Computed values

Calculations on the Ti5Sn3(10-12) surface (space group P6_3/mcm) with r²SCAN yield a surface energy per unit area of 1.48 J m⁻².